First-principles data

* RbAu3Tl4 (P4/mmm, #123): r²SCAN calculated E_gap with SO coupling 0.00 eV